simulation model 2 of a non-crystalline SiO2 layer over non-crystalline InGaZnO4, Si atom (bonded to 4 O at 1.57 to 1.77 Å; 2.7 Å from the defect's centre; 5.1 Å into the amorphous SiO2 from the interface) at an O vacancy with added H (charge +3; 4.6 Å into the amorphous SiO2 from the interface) in a stack; DFT-HSE06 (remark: one small model of the interface; includes a wider rearrangement of the stack; atoms move off their sites; the passivant doesn't stay bonded at the defect); q_Si (IAO, ground state) 1.85 e